| formula | symmetry | method | result |
|---|---|---|---|
| AgCuHgS4Si | I-4, tetragonal | hybrid DFT (HSE06) | calculated smallest direct band-gap energy E_g,dir 1.46 eV |
| BeCdP4Si2 | I-42m, tetragonal | hybrid DFT (HSE06) | calculated smallest direct band-gap energy E_g,dir 1.46 eV; density ρ 3.35 g/cm^3 |